* barium tin phosphide (BaSn₂P₂) (R-3m, No. 166): PBE volume per atom 28 Å3/atom
* Rb₂PdSe₂S₄ (P4₂/m, No. 84): HSE06 calculated direct band gap 2.25 eV
* lanthanum ruthenium phosphide (LaRu₄P₁₂) (Im-3, No. 204): PBE density 5.70 g/cm³, E_compound − E_competing phases -23 meV/atom, E_coh per atom 5.01 eV atom⁻¹, total density of states (TDOS) at EF 0.28 per eV per atom
* indium niobium molybdenum sulfide (InNbMo₂S₆) (P-62m, No. 189): r2SCAN+rVV10 formation energy from the elements -1.0 eV atom⁻¹
* cesium nickel manganese fluoride (CsNiMnF₆) (Imma, No. 74): r2SCAN volume per atom 15 Å3/atom
* Mo₆Cr₂CN (Fm-3m, No. 225): r2SCAN density 8.47 g/cm³, E_compound − E_competing phases 336 meV/atom, E_coh per atom 5.19 eV atom⁻¹, total density of states (TDOS) at EF 0.55 per eV per atom
* SbAs₃Se₆ (P2₁, No. 4): r2SCAN density 4.57 g/cm³, E_compound − E_competing phases 12 meV/atom, E_coh per atom 2.80 eV atom⁻¹
* strontium aluminum tin hydride (SrAlSnH) (P6₃mc, No. 186): r2SCAN formation energy from the elements -0.5 eV atom⁻¹
* CsCl-type CsI: HSE06 calculated energy band gap 5.0 eV [experimental value: band gap = 6.4 eV (B2 (CsCl type), at zero pressure)]
* V2B2C (R-3m): r2SCAN density 5.44 g/cm³, E_compound − E_competing phases 101 meV/atom, E_coh per atom 6.50 eV atom⁻¹, total density of states (TDOS) at EF 0.57 per eV per atom
* magnesium vanadium oxide (MgV₃O₄) (P4/mmm, No. 123): r2SCAN+U net magnetic moment μ 0.0 Bohr magnetons per atom
* CsYbCl3 (Imma): PBE density 4.17 g/cm³, E_compound − E_competing phases -15 meV/atom, E_coh per atom 3.58 eV atom⁻¹